crystal; space group; functional; result
Hf5O2N5; Cm; r2SCAN; "ε_2 at 3 eV excluding the intraband (Drude) term 1.3; ε_2 at 5 eV excluding the intraband (Drude) term 6.4"
Ba2ZnCoO2Te2; P3m1; r²SCAN+rVV10; effective mass of electrons in the (001) plane 3.4 mₑ
intermetallic Y2Pt4InAl3; P-4m2; r2SCAN; formation energy -1.11 eV/atom
calcium cadmium antimonide (Ca2CdSb2); Pnma; r2SCAN; E_g (r2SCAN, no SOC) 0.61 eV
Sc5PSe4; I4/m; r2SCAN; "nearest-neighbour Sc–P distance 2.51 Å; nearest-neighbour Sc–Se distance 2.72 Å"
RbCrUO6(NO3); P2_1/c; r2SCAN; bulk modulus 21 GPa
thallium scandium hafnium telluride (Tl3Sc3HfTe8); R-3m; r²SCAN+rVV10; "mean Bader basin volume V_Bader of Tl 31.5 Å3; mean Bader basin volume V_Bader of Sc 11.9 Å3; mean Bader basin volume V_Bader of Hf 15.2 Å3; mean Bader basin volume V_Bader of Te 42.0 Å3"
BaPdAl; P4/nmm; r²SCAN+rVV10; "ε_2 at 3 eV excluding the intraband (Drude) term 5.1; ε_2 at 5 eV excluding the intraband (Drude) term 3.8"
Cs5BrF4; C2/m; r²SCAN+SOC; band gap E_g including spin-orbit coupling (r2SCAN) 5.13 eV
NaAuS3; C2/c; r2SCAN; energy spacing of the two uppermost valence bands 0.47 eV
lithium copper fluoride (Li2Cu2F5); P2_1/m; HSE06; calculated bandgap E_g for a single spin orientation 4.53 eV
C10H14N4S2; P2_1/c; r²SCAN+rVV10 shifted to the HSE06 gap; "threshold energy for direct absorption of 1 per micrometer 4.45 eV; calculated onset–gap separation (E_onset − E_gap) 0.19 eV; threshold energy for direct absorption of 10 per micrometer 4.53 eV; α_direct at λ = 589 nm 0.00 per μm; photovoltaic efficiency limit of a 0.5 μm film from direct optical transitions 0.0 %"